formula & symmetry & system & theory & calculated band gap [eV] \\
\hline
GaPOS$_{3}$ & P1, no. 1 & uniaxial strain ε = -2.4% along [001] & vdW-DF & 2.53 \\